Simulation summary

According to r2SCAN meta-GGA, MgBe2S3 (Cc) (at 300 K) has a lattice thermal conductivity along the a axis of 22 W m-1 K-1, a κL along b of 22 W m-1 K-1 and a κL,c of 22 W m-1 K-1. At the r2SCAN meta-GGA level, orthorhombic Mg₂(BO₃)F (Pnma, No. 62) shows an rms atomic displacement of magnesium per Cartesian direction at 298 K of 0.075 Å, an rms atomic displacement of boron per Cartesian direction at 298 K of 0.068 Å, an rms atomic displacement of oxygen per Cartesian direction at 298 K of 0.079 Å and an rms atomic displacement of fluorine per Cartesian direction at 298 K of 0.081 Å. At the r²SCAN+rVV10 level, hexagonal Ca₃As₂P (P6̄2m, No. 189) (at 300 K) shows a κL of 4.8 W m-1 K-1, a κL (isotopically pure) of 4.8 W m-1 K-1, a polycrystalline lattice thermal conductivity (100 nm grain size) of 3.0 W m-1 K-1, a phononic thermal diffusivity of 3.1 mm²/s, an isochoric heat capacity per unit volume of 1.53 MJ/(m³ K) and a heat-capacity-weighted anharmonic phonon linewidth as a percentage of frequency of 1.2. According to HSE06 with spin–orbit coupling, free holes in tetragonal Ba₃BN₃ (P4/mmm, No. 123) has a thermopower at 600 K for a doping level of 1e+18 cm⁻³ of 661 uV/K, a thermopower at 600 K for a doping level of 1e+19 cm⁻³ of 464 uV/K, a thermopower at 600 K for a doping level of 1e+20 cm⁻³ of 280 uV/K and a thermopower at 600 K for a doping level of 1e+21 cm⁻³ of 145 uV/K.